Calculated properties

DFT (r2SCAN) gives Ge4 Hf1 Pd6 in P-6m2 a density of states N(E) averaged over approximately EF ± 0.4 eV of 0.333 states/eV per atom.

r²SCAN+D3(BJ)-ATM predicts that C5 Hf2 Nb1 Ta2 in I4/mmm has a volume per atom of 11.6 Å³ per atom.

DFT (PBEsol) gives a (11-20) slab of Au2 Ga2 Sc1 Y1 (about 9 Å thick, with Cu for the outermost Au) a calculated band gap of 0.00 eV.

WC predicts that the Au3 Sn4 (100) surface in C2/m (11.3 Å film) has an E_vac − EF of 4.24 eV.

PET-OMat-S (machine-learned potential) gives Zr12AlIn5N6 in P-62m a Hill-averaged shear modulus GH of 67.30 GPa, an isotropic Young's modulus in the Voigt–Reuss–Hill (VRH) scheme of 171.0 GPa, a highest zone-center phonon frequency of the computed cell of 499.1 cm-1, a mixing enthalpy with respect to P63/mmc Zr₂InN and P63/mmc Zr₂AlN of 5.017 meV atom⁻¹, a Poisson's ratio from the Hill-averaged bulk and shear moduli of 0.270 and an isotropic aggregate VP of 5.513 km/s.

DFT (PBEsol) predicts that CuTaVO6 in P1 (remark: not the ground state) has an average nearest-neighbor distance of 1.809 Å, an a of 3.763 Å, a unit cell dimension b of 4.987 Å, a unit-cell edge length c of 6.342 Å, a mean bond length at the V site for 5-fold coordination of 1.862 Å and a mean bond length at the Ta site for 5-fold coordination of 1.950 Å.

rVV10 predicts that ordered Al₀.₇₅Ga₀.₂₅SI in Cm has a volume per atom of 29.6 Å³ per atom.

DFT (r2SCAN) gives CaFe2Si2 in I4/mmm a net magnetic moment μ of 0.81 μB per atom.